Computed values

When ordered CdGe0.5Si0.5As1.5P0.5 (P1) is calculated with r²SCAN, the hole mass (harmonic mean over directions) is 0.149 m_e, the highest zone-centre vibration of the computed cell is 438.7 cm⁻¹ and the energy of mixing from Cd2GeSiP4 and Cd2GeSiAs4 in the I-4 structure is 2.675 meV/atom. We ran PET-OMat-S+D3(BJ) (machine-learned potential) on ordered Sc0.375In0.375Ga0.25N (P2/m) and found that its bulk modulus is 188 GPa. We ran PET-OMat-S+D3(BJ) (machine-learned potential) on MgLu2O4 (Fd-3m) and found that its bulk modulus is 133 GPa. When Ba4Hg2BiAsSb2 (Pm) is calculated with r²SCAN+rVV10+SOC (remark: doubtful: it includes the strain energy of another functional's geometry), the formation energy is -1.0 eV/atom. We ran optB88-vdW on ZrHf3C4 (Cmmm) and found that its volume is 13 Å³/atom. We ran r²SCAN on Zr4AuZn3 (P4/mmm) and found that its density is 8.397 g/cm³, its mean distance to the nearest neighbour is 2.888 Å, its lattice constant a is 3.312 Å, its lattice constant c is 13.67 Å and its mean distance from the Au site to its 8 nearest neighbours is 2.963 Å. We ran BEEF-vdW on HfMoB4 (Immm) and found that its volume is 9 Å³/atom. When La2Ir (Pnnm) is calculated with r²SCAN, the lattice constant a is 6.815 Å, the lattice constant b is 6.867 Å, the lattice constant c is 4.319 Å, the density is 7.724 g/cm³ and the mean distance to the nearest neighbour is 2.857 Å. When Au2In2SnSb (P-4m2) is calculated with PBEsol, the bulk modulus is 75 GPa. We ran HSE06 on SiSSe (I212121) and found that its computed smallest direct gap is 3.571 eV. We ran LDA on CdZn3SiO6 (R3m) (remark: doubtful: it includes the strain energy of another functional's geometry) and found that its formation energy is -1.7 eV/atom. We ran PBEsol on Mg6TiO8 (Fm-3m) and found that its formation energy is -2.8 eV/atom. When NbOsSb (F-43m) is calculated with PBEsol, the lowest optical phonon at the zone centre (negative if imaginary) is 189.8 cm⁻¹. When Na2TlTaSe4 (I-42m) is calculated with PBEsol, the static dielectric constant is 18. We ran r²SCAN on BaSbO3 (R-3) (-0.75% biaxial strain in the (11-20) plane) and found that its lowest optical phonon at the zone centre (negative if imaginary) is 37.73 cm⁻¹. We ran rev-vdW-DF2 on CaSe3 (Pc) (remark: doubtful: it includes the strain energy of another functional's geometry) and found that its formation energy is -1.0 eV/atom.